First-principles data

Task: estimate the SOGGA result for LaRhGa (P63/mmc) (remark: doubtful: it includes the strain energy of another functional's geometry).
Answer: formation energy per atom -0.70 eV atom⁻¹

Task: estimate the PET-MAD-S 1.6 (machine-learned potential) result for NaPoSe2 (I41/amd).
Answer: formation energy per atom -0.63 eV atom⁻¹

Q: What does PBEsol give for La2Ti2O7 (C2/m)?
A: The formation energy per atom is -3.34 eV atom⁻¹.

Q: What does r2SCAN-L give for ZrRh6Ge4 (P-6m2) (remark: doubtful: it includes the strain energy of another functional's geometry)?
A: The formation energy per atom is -0.59 eV atom⁻¹.

Task: estimate the MS2 result for Pb4S3Se (P21/m) (remark: doubtful: it includes the strain energy of another functional's geometry).
Answer: formation energy per atom -0.53 eV atom⁻¹

Task: estimate the vdW-DF-C09 result for Ti4Bi3Sb (R3) (remark: doubtful: it includes the strain energy of another functional's geometry).
Answer: formation energy per atom -0.25 eV atom⁻¹

Q: What does r2SCAN+rVV10 give for ordered HfS0.2Se1.6Te0.2 (Cm)?
A: The formation energy per atom is -1.52 eV atom⁻¹.

Q: What does HSE06+D3(BJ) give for Ta2CrS5Se (Cm) (remark: doubtful: it includes the strain energy of another functional's geometry)?
A: The formation energy per atom is -1.06 eV atom⁻¹.

Q: What does r²SCAN give for TeSO4 (Ima2)?
A: The formation energy per atom is -1.12 eV atom⁻¹.

Q: What does PET-OMat-S (machine-learned potential) give for Sc3CoIn (P63/mmc)?
A: The formation energy per atom is -0.33 eV atom⁻¹.

Task: estimate the HSE06 result for Y2Pt2Bi (P4/mbm) (remark: doubtful: it includes the strain energy of another functional's geometry).
Answer: formation energy per atom -1.24 eV atom⁻¹

Task: estimate the r²SCAN result for Fe2Co2Ge (R-3m).
Answer: formation energy per atom -0.14 eV atom⁻¹

Q: What does r2SCAN+rVV10 give for Sn2SiGe2 (Cm) (remark: doubtful: it includes the strain energy of another functional's geometry)?
A: The formation energy per atom is 0.09 eV atom⁻¹.

Task: estimate the MACE-MPA-0 (machine-learned potential) result for a freestanding sheet of PtSn2V2Se10 (Cm) (1L) (remark: not the ground state; doubtful: it includes the strain energy of another functional's geometry).
Answer: formation energy per atom -0.42 eV atom⁻¹

Q: What does SOGGA give for platinum(II,IV) oxide (Pm-3n)?
A: The formation energy per atom is -0.49 eV atom⁻¹.
Measurements on Pt3O4 (phase not stated) find a formation enthalpy of -39 kcal/mol (298 K).

Task: estimate the PBEsol result for mullite-type Bi2Fe4O9 (remark: not the ground state; doubtful).
Answer: formation energy per atom -1.22 eV atom⁻¹